Computed values

Q: What does HSE06 give for SiGeN2O in P1 (+1.5% biaxial strain in the (001) plane, other dimensions held)?
A: The computed E_gap is 4.94 eV.

Q: What does HSE06 give for HfCuNiAl in F-43m?
A: The computed E_gap is 0.00 eV.

Task: estimate the M06-SX result for Cu2MnSiSe4 in I-42m (-0.8% biaxial strain in the (001) plane).
Answer: computed E_gap 2.11 eV

Task: estimate the PBEsol result for VSeCl in C2/m.
Answer: computed E_gap 0.00 eV

Q: What does MS-B86bl give for ordered Hg0.5Zn0.5O in R3m?
A: The computed E_gap is 0.00 eV.

Task: estimate the PBEsol+DMFT result for Hf3VCN3 in Pmmm (on the lattice of Hf3TiCN3).
Answer: computed E_gap 0.00 eV

Q: What does HISS+SOC give for CdSn2Se2Te in P3m1 (-3% biaxial strain in the (0001) plane)?
A: The computed E_gap is 0.00 eV.

Task: estimate the SOGGA result for Ga7AlN5As3 in P3m1 (-4.5% biaxial strain in the (0001) plane).
Answer: computed E_gap 0.00 eV

Q: What does PBE0 give for HfSiO4 in I41/amd?
A: The computed E_gap is 8.14 eV.
In the lab, HfSiO4 (amorphous) shows a band gap of 6.0 eV.

Q: What does DSH+SOC give for NaAgHgGeSSe3 in P1 (-1% biaxial strain in the (010) plane)?
A: The computed E_gap is 1.55 eV.

Task: estimate the TPSSh result for LiZrRhSn in F-43m (-2.25% biaxial strain in the (001) plane, other dimensions held).
Answer: computed E_gap 1.82 eV

Task: estimate the vdW-DF-cx result for La2AuAg3 in Pmm2 (at 2 GPa).
Answer: computed E_gap 0.00 eV

Q: What does HSEsol give for MgTi2C in R3m?
A: The computed E_gap is 0.00 eV.

Q: What does TPSS give for SrAl2Y in Fm-3m?
A: The computed E_gap is 0.00 eV.

Task: estimate the DD-RSH-CAM result for Ir2SbAsSe2 in P21.
Answer: computed E_gap 1.63 eV

Q: What does PBEsol give for 1:2 ordered perovskite barium calcium tantalate?
A: The computed E_gap is 3.32 eV.

Task: estimate the HSE06@PBE result for potassium hexafluoroarsenate (KAsF6) in R-3.
Answer: computed E_gap 7.71 eV

Task: estimate the HSE06+D3(BJ) result for VNO2F6 in Cmmm (at 2 GPa).
Answer: computed E_gap 5.19 eV

Task: estimate the MS-PBEl result for Ti2NbMo3N6 in R3.
Answer: computed E_gap 0.00 eV

Task: estimate the TPSS result for TiAgAl in P63/mmc.
Answer: computed E_gap 0.00 eV

Q: What does TPSSh give for Ca3N2 in P-3m1 (+2.4% biaxial strain in the (10-10) plane, other dimensions held)?
A: The computed E_gap is 2.08 eV.
When unstrained Ca3N2 (α, anti-bixbyite, Ia-3) is measured, the band gap is 1.55 eV.

Q: What does HSE06+D3(BJ) give for titanium nitride bromide (TiNBr) in R-3m?
A: The computed E_gap is 1.37 eV.

Task: estimate the DD-r²SCANH result for Ba2HfZrO6 in Fm-3m (at 10 GPa).
Answer: computed E_gap 5.81 eV

Q: What does WC give for SrLaPd4As4 in Cmmm?
A: The computed E_gap is 0.00 eV.